DFT results

Q: What does r²SCAN+SOC give for the (101) surface of Ag3Cu2 (P4/mmm) (11.1 Å film)?
A: The electron work function is 4.24 eV.

Q: What does r2SCAN give for the (101) surface of Zr4CuGa (P4/mcc) (8.1 Å film)?
A: The theoretical band gap is 0.00 eV.

Task: estimate the DD-RSH-CAM result for SrCdCr2O8 (I-4m2).
Answer: theoretical band gap 5.69 eV

Q: What does HSE06 give for SrCaAl4Po8 (P422)?
A: The theoretical band gap is 1.36 eV.

Q: What does DD-r²SCANH give for Mn substituting for Hg in HgO (P3221) (1 in 12)?
A: The theoretical widest gap in the density of states around E_F is 0.921 eV, the theoretical gap between the highest occupied and lowest unoccupied levels is 0.539 eV, the total spin magnetic moment of the cell is 5 μ_B and the largest single-site spin moment (m_max) is 4.093 μ_B.
In experiments on undoped HgO (montroydite, Pnma), the band gap is 1.9 eV.

Q: What does PBEsol give for Ru substituting for Fe in Fe2B (I4/mcm) (1 in 16)?
A: The cell length a is 5.014 Å, the unit cell dimension c is 4.180 Å, the average distance from the impurity site to the 15 nearest atoms is 2.494 Å and the per-atom volume change ΔV/V_0 is 1.772 %.

Q: What does MACE-MPA-0 (machine-learned potential) give for the (110) surface of Ta5Fe (P4/mmm) (9.0 Å film)?
A: The γ_surf is 2.28 J m⁻².

Q: What does PBEsol give for the (10-11) surface of Ti2Pd2Sn (R-3m) (11.1 Å film)?
A: The theoretical band gap is 0.00 eV.